According to DFT-HSE06, Sr on Zr's site next to a vacancy of O in monoclinic ZrO2 (space group P21/c) has a transition level above valence band (0/-1) of 4.30 eV, a transition level below conduction band (0/-1) of 0.91 eV, a transition level above valence band (-1/-2) of 4.82 eV and a transition level below conduction band (-1/-2) of 0.39 eV.

According to r²SCAN+rVV10 with HSE06 band edges, Ho vacancy in CsHoCdTe3 (space group Cmcm) (remark: further charges may be stable; 4f levels left out) has a transition level above valence band (+1/-1) of 0.50 eV, a transition level below conduction band (+1/-1) of 1.69 eV, a transition level above valence band (-2/-3) of 1.13 eV and a transition level below conduction band (-2/-3) of 1.07 eV.

At the DFT-HSE06 level, SrRhTeO6 (10-11) (space group P312, no. 149) (outermost layer 2 O, subsurface Rh, from the bulk band edges) shows an electron affinity of 5.29 eV.

At the DFT-r2SCAN level, the (11-20) surface of lithium calcium osmium oxide LiCa3OsO6 (space group R-3c, no. 167) (outermost layer Ca2O2, subsurface Ca) shows a moment within spheres of topmost atoms (Os) of 1.25 μB.

According to DFT-r2SCAN, the (110) surface of NaBa2OsO6 (space group Fm-3m) (ending in 2 O over NaBa2OsO2) has a work function of 4.00 eV.

At the RPA+ on r²SCAN's orbitals level, Fe diffusing interstitially in zircon-type ZrSiO4 (charge state 0, unpaired electrons: 2) (remark: this method missed its lab check) shows a migration barrier (along [0 0 1]) of 0.40 eV.

At the r²SCAN+rVV10 with HSE06 band edges level, a Te vacancy defect in ordered Mg0.75Cd0.25Te (space group P-4m2, no. 115) (2g site at (0, 0.5, 0.63)) shows a transition level above valence band (+2/0) of 1.11 eV, a transition level below conduction band (+2/0) of 1.66 eV, a transition level above valence band (0/-1) of 2.48 eV, a transition level below conduction band (0/-1) of 0.30 eV, a transition level above valence band (-1/-2) of 2.75 eV and a transition level below conduction band (-1/-2) of 0.02 eV.

According to r²SCAN+rVV10, the (10-1) surface of Ba2SiTe2S2 (space group P21/m) (ending in Ba over Te) has a surface energy of 0.33 J/m².

At the DFT-r2SCAN level, the (0001) surface of lithium magnesium ruthenium hydride LiMg2RuH7 (space group P63/mmc, no. 194) (outermost layer LiH, subsurface 3 H and, on the other side, outermost layer 3 H, subsurface Mg) shows a mean surface energy of 0.56 J/m² and a mean tensile surface stress averaged over directions of 0.3 N/m.

At the DFT-HSE06 level, a Cl-on-O substitution in neodymium iodate (space group P21/c, no. 14) (on the 4e position, fractional coordinates 0.33, 0.59, 0.88) (remark: further charges may be stable; 4f levels left out) shows a transition level above valence band (+1/-1) of 2.49 eV and a transition level below conduction band (+1/-1) of 2.42 eV.

According to DFT-HSE06, a configurationally random alloy of GaTeS (S content 63.6%) (space group P63/mmc, no. 194) has a calculated band gap of 2.00 eV.

According to DFT-HSE06, Zn on In's site in InBr3 (space group R-3) (remark: further charges may be stable) has a transition level above valence band (+1/-1) of 0.97 eV and a transition level below conduction band (+1/-1) of 2.84 eV.

At the DFT-r2SCAN level, the (100) surface of lithium terbium oxide LiTbO2 (space group Pnma, no. 62) (outermost layer O, subsurface Tb) (remark: 4f levels left out) shows a calculated gap at face of 4.02 eV.

At the r²SCAN with HSE06 band edges level, a Cd vacancy defect in wurtz-stannite Li2CdSiS4 (remark: further charges may be stable) shows a zero phonon line (electron capture at charge -1) of 2.06 eV, a relaxation energy (electron capture at charge -1) of 0.51 eV, a mean phonon energy (electron capture at charge -1) of 52 meV, a lower bound on the Huang Rhys factor (electron capture at charge -1) of 9.7, a classical barrier to nonradiative capture (electron capture at charge -1) of 1.20 eV and an emission peak if radiative (electron capture at charge -1) of 1.56 eV.

According to r²SCAN+rVV10, the (100) surface of CrO3 (space group Ama2) (ending in half a plane of CrO2 over O, from the bulk band edges) has an ionization potential of 8.80 eV.

According to DFT-HSE06, a Mg-on-La substitution in LaCuTeS (space group P21/c, no. 14) has a transition level above valence band (0/-1) of 0.01 eV and a transition level below conduction band (0/-1) of 1.05 eV.

According to r²SCAN with HSE06 band edges, Mg vacancy in ilmenite-type MgSnO3 (space group R-3) (in the growth that favours it most) has a formation energy with Fermi level at valence band top (charge +2) of 3.42 eV, a formation energy with Fermi level at valence band top (charge -1) of 6.36 eV and a formation energy with Fermi level at valence band top (charge -2) of 8.50 eV.

According to DFT-r2SCAN, the (103) surface of calcium nickel germanide CaNi2Ge2 (space group I4/mmm, no. 139) (outermost layer Ni, subsurface Ge) has a surface energy of 1.05 J/m².

According to DFT-HSE06, Sn on In's site next to a vacancy of Ga in InGaZnO4 (space group P2/m) (an ordered alloy) (remark: Sn_In–v_Ga(+3) can rearrange into a lower defect; the host may rearrange around Sn_In–v_Ga(+3); the host may rearrange around v_Ga(0); v_Ga can rearrange into a lower defect) has a binding energy (positive if they attract) (Sn_In(+1) + v_Ga(0) + 2 h⁺ → Sn_In–v_Ga(+3)) of 0.82 eV.

At the r²SCAN+rVV10 level, the indium gallium tin sulfide InGaSn2S5 (space group Cmc21, no. 36) shows an exfoliation energy of 43.2 meV/Å², an exfoliation energy of 114 meV/atom and an exfoliation energy without relaxing the layer of 56.9 meV/Å².

At the DFT-r2SCAN level, the (100) surface of yttrium silicide Y5Si4 (space group Pnma, no. 62) (outermost layer Si, subsurface 2 Y) shows a surface energy of 1.07 J/m².

At the DFT-r2SCAN level, a C-on-Al substitution complexed with a Cl-on-O substitution in α-alumina (space group R-3c, no. 167) (remark: C_Al–Cl_O(-3) has rearranged away from the named sites; C_Al–Cl_O(-4) can rearrange into a lower defect; C_Al–Cl_O(-4) has rearranged away from the named sites; C_Al–Cl_O(-4) may not be converged; C_Al–Cl_O can rearrange into a lower defect) shows a transition level above valence band (-3/-4) of 6.04 eV.

According to DFT-HSE06, a La-on-Ba substitution in barium magnesium arsenide BaMg5As4 (space group P-3m1, no. 164) has a transition level above valence band (+1/0) of 1.37 eV and a transition level below conduction band (+1/0) of 0.02 eV.

At the DFT-r2SCAN level, As in dilute solid solution in Y-Pd-In compound Y5Pd2In4 (space group Pbam, no. 55) (remark: it replaces In) shows a heat of solution at saturation of 1.41 eV and a change of volume of -7.0 Å³ per solute atom.

At the r²SCAN+rVV10 level, cadmium sulfide (01-12) (space group R3m, no. 160) (outermost layer a half layer of S, subsurface Cd and Cd, from the bulk band edges) shows an ionization potential of 6.60 eV. Measurements on CdS (phase not stated) find an ionisation energy of 7.26 eV (photothreshold).

At the DFT-r2SCAN level, ZnP2N4 (02-21) (space group R-3, no. 148) (outermost layer P, subsurface N, P and ZnN3) shows a tensile surface stress averaged over directions of 0.9 N/m.

At the r²SCAN with HSE06 band edges level, a native O interstitial in strontium aluminum oxide Sr2Al2O5 (space group Ima2, no. 46) (under the most favorable growth conditions for the defect) (remark: further charges may be stable) shows a formation energy with Fermi level at valence band top (charge -1) of 1.88 eV and a formation energy with Fermi level at valence band top (charge -2) of 3.46 eV.

According to DFT-r2SCAN, a configurationally random alloy of (Ni0.75Fe0.25)2B (space group I4/mcm, no. 140) has a mixing energy of 33.6 meV/atom, an interaction parameter of 0.269 eV per shared site, a net spin moment of 0.49 μB/atom, a density of 8.04 g/cm³ and a volume above Vegard's law of 0.6 %.

According to DFT-HSE06, the (001) surface of strontium copper oxide SrCu2O4 (space group I41/a, no. 88) (outermost layer a half layer of Cu, subsurface 2 O, from the bulk band edges) has an electron affinity of 3.91 eV.

According to DFT-r2SCAN, the (001) surface of Ca-Mg-Ag compound CaMgAg (space group Pnma, no. 62) (outermost layer Mg, subsurface Ag) has a tensile surface stress averaged over directions of 0.3 N/m.

According to DFT-r2SCAN, a neutral Si vacancy defect in cadmium silicon phosphide (space group I-42d, no. 122) (μ_Si at the Si-rich limit) (remark: ends as P on Si's site beside a vacancy of P) has a defect formation energy of 2.79 eV.

According to DFT-r2SCAN, the (10-10) surface of BaZn3ScGaO7 (space group P63mc) (ending in 2 O over BaZnScO) has a surface energy of 1.26 J/m².